## amorphous InGaZnO4 of low density (5.24 g/cm³), In atom (bonded to 5 O; 3.09 Å from the defect) at interstitial H (charge -1; as a hydroxyl; nearest metals In at 2.5 Å, In at 2.7 Å, Zn at 2.8 Å, In at 2.8 Å and In at 3.1 Å)
LAK on r2SCAN geometries results
remark: such values missed their lab check, which had only other elements; a learned potential made the glass; metals trap two of the electrons, and in HSE06 such forms are almost never as stable as charge +1; includes a lasting rearrangement of the glass
quadrupole coupling C_Q of ¹¹⁵In: 210 MHz